Computed values

Crystal & Symmetry & Case & Theory & Remark & Energy of carbon adsorption with the revised Perdew–Burke–Ernzerhof (RPBE) functional [eV] \\
\hline
tetragonal Pt$_{3}$PbP & P4/nmm & - & RPBE & +2.02 eV on another face & 2.42 \\
orthorhombic In$_{4}$Se$_{3}$ (010) & Pnnm & - & RPBE & relaxed again to a b axis 10% longer than its try's & 4.98 \\
Mg2ZnTe3 & Cc & (010) surface & RPBE & - & 5.32 \\
tetragonal ScNbGe (001) & P4/nmm & - & RPBE & - & 2.75 \\